crystal, symmetry, system, method, remark, work function change relative to the clean surface [eV]
Mo, Im-3m, "atomic phosphorus adsorbed on the (110) surface, P adsorbed at the step of unreconstructed (5 4 -1) (step line along [1-11], 11.5 Å terraces), one per 8.1 Å of step, bonded to 2 Mo of the step foot, 1 Mo of the terrace and 1 Mo of the step edge", PBEsol, converged only to about 0.04 eV, 0.07
NiAl, Pm-3m, "atomic oxygen adsorbed on the (110) surface, unreconstructed vicinal (5 4 -1) surface, steps along [1-11], 10.5 Å terraces, one O per 9.9 Å of step, O at the step bonded to 1 step-edge Al, 1 terrace Al and 1 step-edge Ni", PBEsol, converged only to about 0.04 eV, 0.06